DFT results

[DFT (r2SCAN)] TiWSi(10-10) surface in P-62m: surface energy = 2.58 J/m2
[DFT (r2SCAN)] Ca2AuGa5(010) surface in Amm2 (remark: on (010), next to Ca and Ga): barrier to splitting gaseous H2 in r2SCAN = 0.233 eV, barrier to splitting adsorbed H2 in r2SCAN = 0.29 eV, transition-state energy for splitting H2 in r2SCAN = 0.23 eV
[DFT (r2SCAN)] Ni4Cu3 in R-3m (remark: the magnetic order is undecided): net magnetic moment = 0.00 μB/atom
[DFT (r2SCAN)] weberite-type La3TaO7: bulk modulus = 131 GPa
[r2SCAN+rVV10] TlCuHfSe3 in Pnma, neutral Se vacancy, Se-rich: formation energy = 2.91 eV
[DFT (PBEsol)] Mo3N2(01-12) surface in R-3m: surface energy = 2.94 J/m2
[r2SCAN+rVV10] Ir2Pt in P-3m1: volume = 14.4 Å³/atom
[r2SCAN+rVV10] AgCd2AlTe4 in I-42m: volume = 32.4 Å³/atom
[r2SCAN+rVV10] Rb2MnH6 in Fm-3m: formation energy = -0.22 eV/atom
[hybrid DFT (HSE06)] Zn2InPN4 in Pc: calculated least direct gap = 3.07 eV, calculated band gap with spin-orbit coupling = 2.96 eV, density = 5.96 g/cm³, energy above competing phases = 10 meV/atom
[DFT (r2SCAN)] HfMnSi(210) surface in Pnma: surface energy = 1.98 J/m2
[DFT (PBEsol)] Nb6RhAu in Pm-3: density = 10.48 g/cm³, energy above competing phases = -2 meV/atom, states at Fermi level = 0.90 per eV per atom
[DFT (r2SCAN)] Mn3CoSi(210) surface in P213: surface energy = 2.08 J/m2
[G0W0 from r2SCAN] NdNb2O6F in Imma (remark: 4f levels left out): calculated excess of the least direct gap over the band gap by G0W0, before the exciton = 0.23 eV
[DFT (r2SCAN)] HfGa2 in I41/amd, (116) surface: work function = 4.33 eV
[DFT (r2SCAN)] Mg56GeSi7N48 in F222: net magnetic moment = 0.00 μB/atom
[r2SCAN+rVV10] Cs2PdAuBr6 in I4/mmm: volume = 30.2 Å³/atom
[r2SCAN+D4] SiSe in Cmc21: exfoliation energy = 14.4 meV/Å²
[r2SCAN+rVV10] CuAl2AsSe2 in I-4m2: bulk modulus = 76 GPa
[RPBE] Mg2Ge2As3P in C2 (remark: −0.09 eV on another face): adsorption energy of H by RPBE = -0.42 eV
[DFT (r2SCAN)] Pt5Ge in C2/m, interstitial Ga (remark: with one Ge atom pushed out of its site): volume that one added Ga atom takes up = 24.8 Å³
[DFT (r2SCAN)] Ti3TaC2(0001) surface in R-3m: surface energy = 2.05 J/m2
[the study of adsorption in BEEF-vdW (on RPBE's structures)] hexagonal Laves phase MgIr2(10-12) surface: spread of the adsorption energy of O over BEEF-vdW's ensemble = 0.28 eV, spread of the adsorption energy of CO over BEEF-vdW's ensemble = 0.12 eV, spread of the adsorption energy of O less that of CO over BEEF-vdW's ensemble = 0.33 eV
[RPBE] In5Bi3 in I4/mcm, (100) surface: surface energy = 0.18 J/m2
[DFT (r2SCAN)] Zr4Ru2In5 in P2/m: bulk modulus = 100 GPa
[r2SCAN+rVV10] ScTeSe4(11-1) surface in C2/m: work function = 5.58 eV
[DFT (r2SCAN)] Ti2Pd9Pb in P4/mmm: shear modulus = 74 GPa, Young's modulus = 194 GPa
[DFT (r2SCAN)] SnC6P2H18Cl4(100) surface in P21/c: ionization energy = 6.46 eV
[hybrid DFT (HSE06)] K3InP2 in Ibam: calculated band gap = 1.54 eV
[HSEsol] ScGa15Te8Se32 in I-4: net magnetic moment = 0.00 μB/atom
[r2SCAN+rVV10] UFeB4 in Pbam, (041) surface: surface energy = 2.75 J/m2
[DFT (PBEsol)] B2 PdIn, neutral Pd vacancy: change of the net moment by a vacancy = 0.00 μB